Calculated properties

| formula | space group | system | functional | result |
|---|---|---|---|---|
| WMn₆Al | #47 | - | DFT-r2SCAN | maximum local magnetic moment 3.66 μ_B; magnetic polarization J 0.19 T; magnitude of the spin polarization at the Fermi level 44 %; ferromagnetic stabilization energy relative to the lowest competing magnetic order -94.2 meV per magnetic atom |
| Nb₂O₂BrF₅ | #2 | - | DFT-HSE06 | calculated E_gap 2.2 eV |
| Sc₃Ge₂ | #140 | - | DFT-r2SCAN | ρ 4.64 g/cm^3; energy above the lowest-energy combination of other phases 52 meV/atom; cohesive energy per atom 4.84 eV per atom; total density of states (TDOS) at E_F 0.47 per eV per atom |
| Ti₂ON₂ | #45 | (111) surface | DFT-r2SCAN | surface energy 1.2 J/m^2 |
| GaHF4 | R3c | - | r²SCAN+rVV10 | average volume per atom 10 Å3/atom |
| ScMgPS | #62 | - | r²SCAN+rVV10 | average volume per atom 19 Å3/atom |
| ZnFeInO₄ | #91 | - | r²SCAN+U | net magnetic moment μ 0.0 Bohr magnetons per atom |
| Ca₃ZnCoO₆ | #167 | - | r²SCAN+U | net magnetic moment μ 0.0 Bohr magnetons per atom |
| Ag₂PdAl | #99 | - | DFT-r2SCAN | net magnetic moment μ 0.0 Bohr magnetons per atom |
| Y₂TaO₅ | #12 | - | DFT-r2SCAN | energy above the lowest-energy combination of other phases 81 meV/atom; cohesive energy per atom 7.32 eV per atom |
| MnPoO₃ | #62 | transition: Néel | HSE06 fit to orders, Monte Carlo | T_N from exchange constants fitted to HSE06 energies of spin configurations 79 K |
| NiPd₄ | #164 | (011̄2) surface | DFT-r2SCAN | vacuum work function 5.0 eV |